Simulation summary

| Crystal | Case | Method | Remark | C_Q(¹⁷O) [MHz] |
|---|---|---|---|---|
| InGaZnO4 in the amorphous state | O atom (bonded to 1 In, 1 Ga and 1 Zn; 2.48 Å from the defect) at interstitial H (charge +1; as a hydroxyl; nearest metals Zn at 2.2 Å, Zn at 2.4 Å, Zn at 2.7 Å, In at 2.7 Å and In at 2.9 Å) | LAK on r2SCAN geometries | such values missed their lab check; a learned potential made the glass | 4.38 |